Calculated properties

formula & space group & theory & result \\
\hline
tetragonal Au₆Si & P4/mmm & r2SCAN & density of states within about 0.4 eV of the Fermi level 0.304 states/eV per atom \\
tetragonal Ba₃Rh₂O₇ & I4/mmm & rMS-RPBEl & density of states within about 0.4 eV of the Fermi level 0.603 states/eV per atom; spin polarisation near the Fermi level -32.50 %; largest spin moment on one atom 0.460 μB \\